Task: estimate the r2SCAN result for the Co interstitial in wurtzite BeO (space group P6_3mc, hexagonal) (remark: a lower state may be missing; the guest may have taken a host atom's site).
Answer: unpaired electrons (charge +2) 3 and local moment on the Co atom (charge +2, in its PAW sphere) 2.53 μB

Task: estimate the transition-state theory on optB88-vdW//r²SCAN+rVV10 (no better than guessing on published processes) result for the initial uptake of tetrakis(tert-butoxo)hafnium after the inhibitor (dimethylamino)trimethylsilane (100 Pa; a full layer wherever it stays) on adsorbate-free W(110) against non-crystalline Si3N4 with 4.3 NH2 and 4.3 NH per square nanometre (10 Pa precursor partial pressure) (remark: r2SCAN+rVV10 missed its lab check on sticking probabilities; first steps on ideal surfaces, not a film's selectivity; one patch of a glass that a learned potential made; the slab has a lower form; this approach missed its lab check on selectivity; uptake on W(110) may be too high).
Answer: log10 of the uptake rate on W(110) over that on Si3N4 (150 °C) -19.8, log10 of the uptake rate on W(110) over that on Si3N4 (250 °C) -17.9 and log10 of the uptake rate on W(110) over that on Si3N4 (350 °C) -15.3

Q: What does harmonic transition-state theory on rev-vdW-DF2 give for the reaction Mo(NH)(OH)Cl* → Mo(NH)(OH)* + Cl* on Mo/N-terminated β-Mo2N(001) (remark: this method missed its lab check on barriers)?
A: The log10 of the forward rate constant in s⁻¹ (200 °C) is 11.6, the log10 of the forward rate constant in s⁻¹ (300 °C) is 11.8, the log10 of the forward rate constant in s⁻¹ (400 °C) is 11.9 and the log10 of the backward rate constant in s⁻¹ (300 °C, per site at unit coverages) is 9.2.

Task: estimate the r²SCAN+rVV10 result for a C atom (in C2H5; bonded to 2 H and C, and to Si of the surface) of reacted C2H4 (turned into C2H5 (with H from the slab, on Si)) on hydrogen-passivated Si(110) surface with one H per outermost Si atom (adsorbed at a surface density of 0.80 × 10¹⁴ per cm²) (remark: other products may be lower).
Answer: bond length C-H 1.09 Å, bond length C-C 1.53 Å, bond length C-Si (to the surface) 1.90 Å and height above the adsorbate-free surface's top heavy atom 1.7 Å

Task: estimate the detailed balance with unit sticking on r²SCAN+rVV10//rev-vdW-DF2 result for SiF2(ads) on Si-terminated TiSi2(111), C54 phase (remark: the same calculation in rev-vdW-DF2 missed its lab check on binding energies).
Answer: log10 of the desorption rate constant in s⁻¹ (200 °C) -3.9, log10 of the desorption rate constant in s⁻¹ (300 °C) -0.4 and log10 of the desorption rate constant in s⁻¹ (400 °C) 2.0

Task: estimate the HSE06 result for interstitial H near the interface of amorphous Al2O3 on amorphous In3GaZn2O8 (3.2 Å into the amorphous Al2O3 from interface 1, bonded to 1 O at charge +1, bonded to 2 Al + 1 Zn at charge -1) (remark: one site in one model).
Answer: net spin moment (charge state 0) 1 μB, intrinsic atomic orbital (IAO) charge of the H atom (charge state 0) 0.08 e and largest Hirshfeld spin of one atom, on H (charge state 0) 0.54 μB

Q: What does r2SCAN give for a Ga atom (bonded to 5 O; 2.57 Å from the defect) at interstitial H (charge -1; as a hydroxyl; nearest metals Ga at 2.3 Å, Ga at 2.5 Å, Ga at 2.6 Å, Zn at 3.1 Å and Zn at 3.1 Å) in amorphous Ga-Zn oxide (Ga:Zn = 1:2) (remark: such values missed their lab check; a learned potential made the glass; metals trap two of the electrons, and in HSE06 such forms are almost never as stable as charge +1)?
A: The quadrupole coupling C_Q of ⁷¹Ga is 12.6 MHz and the field-gradient asymmetry η is 0.65.

Q: What does harmonic transition-state theory on rev-vdW-DF2 give for the reaction CH3NCH(O)O* → CH3NCHO* + O* on Cu(111) (remark: this method missed its lab check on barriers)?
A: The log10 of the forward rate constant in s⁻¹ (200 °C) is 11.3, the log10 of the forward rate constant in s⁻¹ (300 °C) is 11.6, the log10 of the forward rate constant in s⁻¹ (400 °C) is 11.8 and the log10 of the backward rate constant in s⁻¹ (300 °C, per site at unit coverages) is 1.0.